Calculated properties

Gd₂MnIr₄As₃ [No. 115]; DFT-PBEsol; magnetic moment 1.59 μB/atom
Ta₃Co₇FeAl [No. 156]; HSEsol; magnetic moment 1.38 μB/atom